[DFT-r2SCAN] SrAuZn11 (space group C2/m): Fermi-level DOS including spin-orbit effects = 0.33 per eV per atom
[r²SCAN+rVV10] SrBi (space group P4/mmm): Fermi-level DOS including spin-orbit effects = 0.66 per eV per atom
[r²SCAN+U] Ag3Ni3TeO8 (space group C2/m): Fermi-level DOS including spin-orbit effects = 0.22 per eV per atom
[DFT-r2SCAN] CuAu2Zn8 (space group C2/m): Fermi-level DOS including spin-orbit effects = 0.25 per eV per atom